| compound | space group | theory | result |
|---|---|---|---|
| ScAl3C3 | P63/mmc | DFT-r2SCAN | valence-band hole effective mass within the ab plane 1.1 mₑ; m*h,∥c 0.16 mₑ |
| C14H16F3NO2 | P-1 | DFT-r2SCAN | band gap Eg neglecting spin-orbit coupling (r2SCAN) 4.48 eV |
| ZrNbFe4 | F-43m | DFT-r2SCAN | average QTAIM atomic volume of Zr 13.6 Å³; average QTAIM atomic volume of Nb 16.1 Å³; average QTAIM atomic volume of Fe 14.0 Å³ |
| MnIr3Al2 | P4/mmm | DFT-r2SCAN | worst-axis resistivity scaling figure of merit ρ0 × λ 82.2 ×10⁻¹⁶ Ω m² |
| YGaSn2 | P4/mmm | DFT-r2SCAN | width of the hyperbolic frequency range 0.00 eV; absorptive part ε2 of the interband dielectric function averaged from 800 to 2500 nm 67 |
| Na2Os2O7 | Imma | DFT-r2SCAN | density of states at the Fermi level 0.21 per eV per atom |
| LaAu5S4 | P-1 | DFT-r2SCAN | E_f -0.62 eV per atom |
| CaSc3Ag4 | P4/mmm | DFT-r2SCAN | E_f -0.24 eV per atom |